We ran DFT-HSE06 on Bi$_{\mathrm{Zr}}$ in HfZr$_2$NbN$_4$ [#123] (substituted fraction x = 1/8) and found that its ΔE$_{sub}$ is 8.4 eV.

When P substituting for Si (next to 2 Ge and 2 Si) in Ge3Si5 [P-4m2] (1 in 20) is calculated with PET-OMat-S (machine-learned potential), the ΔE$_{sub}$ is 0.1 eV.

We ran DFT-r2SCAN on BaMgCuAs$_2$ [#119] and found that its formation energy from the elements is -0.8 eV atom⁻¹.

We ran DFT (LDA) on a (110)-oriented film of Al$_2$SbBi (~9 Å thick) and found that its conduction band minimum below the vacuum level is 4.3 eV.